According to PBEsol on rescaled r2SCAN geometries, a boron interstitial in V (#229) (B in its ground-state site, adjacent to 6 V, reference state: alpha-rhombohedral boron) (remark: the same calculation in r2SCAN missed its lab check on heats of solution; run without spin, though r2SCAN would give the crystal moments) has a solution energy E_sol excluding zero-point energy of 0.20 eV.